Computed values

Task: estimate the HSE06 on r2SCAN geometries result for an O atom (bonded to 3 In; 3.53 Å from the defect) at an O vacancy with one H 2.7 Å away (charge -1; as H on metal; the missing O was bonded to 3 In; the metals nearest to the vacant site are Ga at 1.6 Å, In at 2.1 Å, In at 2.1 Å, In at 2.2 Å and In at 3.9 Å) in non-crystalline In–Ga–Zn oxide with [In]:[Ga]:[Zn] = 10:1:1 (remark: such values missed their lab check; a learned potential made the glass; it may ionize in a larger cell; metals trap two of the electrons, and in HSE06 such forms are almost never as stable as charge +1).
Answer: C_Q (e²qQ/h) of ¹⁷O -4.72 MHz

Q: What does rev-vdW-DF2 give for the Nb_Si defect in the topmost plane of the Si-terminated (110) surface of Mo3Si?
A: The vertical offset of Nb above the highest atoms of the clean substrate is 0.27 angstrom, the Nb offset from the lattice site is 0.28 angstrom, the nearest-neighbor Nb–Mo distance is 2.64 angstrom, the Nb Bader charge is 0.32 e and the Δr_max (host atoms) is 0.08 angstrom.

Q: What does DFT (LDA) give for polar o-HfO2 with 3.12% of the cations replaced by Be and 1.56% of the O sites left vacant as compensation ((111) film at -2% biaxial strain, one quasi-random Hf31BeO63 cell, single domain, axis 1 the long one and 3 along the polarization as counted from fluorite) (remark: not checked against measurements)?
A: The e33 piezoelectric coefficient is -2.07 C m⁻², the e31 piezoelectric coefficient is -0.98 C m⁻², the e32 piezoelectric coefficient is -1.43 C m⁻², the e15 piezoelectric coefficient is -0.04 C m⁻² and the e24 piezoelectric coefficient is 0.66 C m⁻².

Task: estimate the DD-r2SCAN result for a nitrogen–vacancy defect pair (N_O–V_O) in β-Ga2O3 (on the O site with 3 Ga neighbours at a mean 1.91 Å and the O site with 4 Ga neighbours at a mean 2.01 Å, net spin 1 μB at charge 0 and 0 μB at charge -1, in a metastable form at charge -1) (remark: one charge is never the lowest (negative U); the host also self-traps holes; from an extrapolated curve; such barriers missed their lab check, and real ones can be far lower).
Answer: height of the crossing point above the initial-state minimum in the configuration coordinate diagram, hole capture at q = -1 1.99 eV